compound & case & functional & remark & result \\
\hline
amorphous indium gallium oxide with an atomic In:Ga ratio of 2:1 & In atom (bonded to 5 O; 2.54 Å from the defect) at interstitial H (charge +1; as a hydroxyl; nearest metals In at 2.5 Å, In at 2.7 Å, Ga at 2.7 Å, In at 2.7 Å and In at 2.9 Å) & HSE06 on r²SCAN geometries & such values missed their lab check, which had only other elements; a learned potential made the glass & ¹¹⁵In NMR quadrupolar coupling parameter C_Q 274 MHz \\
amorphous indium gallium oxide with an atomic In:Ga ratio of 3:1 & In atom (bonded to 5 O at 2.10 to 2.19 Å), quenched sample no. 6, free of defects & HSE06 on r²SCAN geometries & such values missed their lab check, which had only other elements; a learned potential made the glass & ¹¹⁵In NMR quadrupolar coupling parameter C_Q 287 MHz \\
amorphous indium zinc oxide with an atomic In:Zn ratio of 1:2 & In atom (neighbours O at 2.14, 2.16, 2.20, 2.23 and 2.25 Å; H at 1.90 Å; nearest metal Zn at 3.00 Å; 1.9 Å from the defect) at an O vacancy holding one H (charge +1; as H on metal; the missing O was bonded to 2 In and 2 Zn; nearest metals Zn at 1.9 Å, In at 2.0 Å, Zn at 2.3 Å, In at 2.4 Å and Zn at 3.3 Å) & r²SCAN & such values missed their lab check, which had only other elements; a learned potential made the glass & ¹¹⁵In NMR quadrupolar coupling parameter C_Q -69 MHz; η (EFG) 0.67 \\
low-density amorphous structure of InGaZnO$_{4}$ at 5.24 grams per cubic centimetre & In atom (bonded to 6 O; to 5 O without the defect; 3.41 Å from the defect) at an O vacancy with one H 2.6 Å away (charge -1; as H on metal; the missing O was bonded to 2 In and 2 Zn; the metals nearest to the vacant site are In at 1.6 Å, In at 2.0 Å, Zn at 2.2 Å, Zn at 2.3 Å and Ga at 3.4 Å) & HSE06 on r²SCAN geometries & such values missed their lab check, which had only other elements; a learned potential made the glass; metals trap two of the electrons, and in HSE06 such forms are almost never as stable as charge +1; the sign means little, as η is near 1 & ¹¹⁵In NMR quadrupolar coupling parameter C_Q -260 MHz \\
amorphous indium zinc oxide with an atomic In:Zn ratio of 2:1 & In atom (bonded to 5 O; to 6 O without the defect; 3.66 Å from the defect) at an O vacancy (charge 0; the missing O was bonded to 3 In and 1 Zn; nearest metals In at 1.6 Å, Zn at 1.8 Å, In at 2.0 Å, In at 2.9 Å and In at 3.7 Å) & HSE06 on r²SCAN geometries & such values missed their lab check, which had only other elements; a learned potential made the glass; includes a lasting rearrangement of the glass & ¹¹⁵In NMR quadrupolar coupling parameter C_Q -97 MHz \\
amorphous indium zinc oxide with an atomic In:Zn ratio of 1:1 & In atom (bonded to 6 O at 2.04 to 2.48 Å), quenched sample no. 7, free of defects & HSE06 on r²SCAN geometries & such values missed their lab check, which had only other elements; a learned potential made the glass & ¹¹⁵In NMR quadrupolar coupling parameter C_Q -423 MHz \\
amorphous multicomponent oxide with In, Ga and Zn cations in a mole ratio of 3:2:1 & In atom (bonded to 6 O; 2.61 Å from the defect) at interstitial H (charge -1; as a hydroxyl; nearest metals In at 2.5 Å, In at 2.6 Å, Ga at 2.6 Å, In at 2.6 Å and In at 2.8 Å) & HSE06 on r²SCAN geometries & such values missed their lab check, which had only other elements; a learned potential made the glass; it may ionize in a larger cell; metals trap two of the electrons, and in HSE06 such forms are almost never as stable as charge +1 & ¹¹⁵In NMR quadrupolar coupling parameter C_Q 303 MHz \\
amorphous indium zinc oxide with an atomic In:Zn ratio of 5:1 & In atom (bonded to 5 O; 3.69 Å from the defect) at interstitial H (charge -1; as H on metal; nearest metals In at 1.8 Å, In at 1.9 Å, In at 3.0 Å, In at 3.5 Å and Zn at 3.6 Å) & r²SCAN & such values missed their lab check, which had only other elements; a learned potential made the glass; usually not the lowest form at this charge & ¹¹⁵In NMR quadrupolar coupling parameter C_Q 217 MHz; η (EFG) 0.82 \\